First-principles data

2H-NbLiS$_{2}$
functional: an independent-particle absorption spectrum (r2SCAN+rVV10, shifted to HSE06's gap)
remark: by direct transitions alone, 0.85 eV above the indirect gap
photon energy at which absorption reaches 1 per μm: 1.99 eV

Ca$_{7}$F$_{12}$ in P-1
functional: r2SCAN+rVV10
density: 3.00 g/cm³
energy above competing phases: 49 meV/atom
cohesive energy: 5.39 eV/atom

FeNaO$_{2}$ in Fd-3m
functional: r2SCAN+U
density-of-states mass of the electrons: 3.30 mₑ
electrons' least distance to the next band, among the states near their edge: 0.11 eV
electron mass in the lightest direction: 2.44 mₑ
electron mass in the heaviest direction: 2.44 mₑ
electrons' distance to the next band at their edge: 0.17 eV
density-of-states mass of the holes: 8.59 mₑ

SiHI in P21/m
functional: r2SCAN+D4
volume: 27.3 Å³ per atom

BiLiCs$_{2}$Br$_{6}$ in Fm-3m
functional: hybrid DFT (HSE06)
calculated band gap: 3.69 eV

As2TeSe2 in R-3m
functional: vdW-DF-cx
energy of formation: -0.05 eV per atom

Ba3Sc2O5Cl2 in I4/mmm, temperature: 300
functional: Boltzmann equation in r2SCAN
mean lattice thermal conductivity in r2SCAN at 300 K: 3.88 W/(m K)
lattice thermal conductivity in its worst direction at 300 K by the Boltzmann equation in r2SCAN: 1.23 W/(m K)
ratio of the best direction's lattice thermal conductivity to the worst's at 300 K by the Boltzmann equation in r2SCAN: 4.25
mean width of the phonons, as a share of their frequency, at 300 K by the Boltzmann equation in r2SCAN: 2.3 %
share of the lattice thermal conductivity that is tunnelling between modes at 300 K by the Boltzmann equation in r2SCAN: 6 %

AuSbTe in C2/m
functional: r2SCAN+D4
volume: 26.0 Å³ per atom